DFT results

According to r²SCAN+D3(BJ), ordered ZrS1.5Se0.5 [#164] (remark: without LO-TO splitting) has a highest-frequency Γ mode without LO–TO splitting of 324 cm-1.
At the GAM level, Nb2AgC [#166] (remark: without LO-TO splitting) shows a highest-frequency Γ mode without LO–TO splitting of 622 cm-1.
According to DFT (PBEsol), Rh5Al3 [#65] (remark: without LO-TO splitting) has a highest-frequency Γ mode without LO–TO splitting of 378 cm-1.
At the DFT (PBEsol) level, InGaPAs [#160] (under biaxial strain of -4.5% in the (0001) plane) (remark: without LO-TO splitting) shows a highest-frequency Γ mode without LO–TO splitting of 371 cm-1.
According to PET-OMat-S (machine-learned potential), Ti2HfC3 [#71] (remark: without LO-TO splitting) has a highest-frequency Γ mode without LO–TO splitting of 651 cm-1.
At the r2SCAN meta-GGA level, LaYInCd [#216] (remark: without LO-TO splitting) shows a highest-frequency Γ mode without LO–TO splitting of 127 cm-1.
According to HSE06 hybrid DFT, In2Ga2PAs3 [#156] (remark: without LO-TO splitting) has a highest-frequency Γ mode without LO–TO splitting of 334 cm-1.
At the PET-OMat-S (machine-learned potential) level, MoPt4 [I4/m] (+1% biaxial strain in the (001) plane, other dimensions held) (remark: without LO-TO splitting) shows a highest-frequency Γ mode without LO–TO splitting of 158 cm-1.